Calculated properties

* Ba3Nb2TiO9 in P-3m1, no. 164, at 10 GPa: DFT (r2SCAN) unit-cell parameter a 5.657 Å, lattice parameter c 6.932 Å, ρ 6.826 g cm⁻³, average distance from each atom to its closest neighbor 2.160 Å, shortest O–neighbor distance in the first coordination shell 1.986 Å, largest O–ligand distance in the first coordination shell 2.020 Å
* KBaP in F-43m, no. 216: hybrid DFT (HSE06) unit-cell parameter a 7.630 Å, ρ 3.101 g cm⁻³, average distance from each atom to its closest neighbor 3.304 Å, shortest Ba–neighbor distance in the first coordination shell 3.304 Å, largest Ba–ligand distance in the first coordination shell 3.304 Å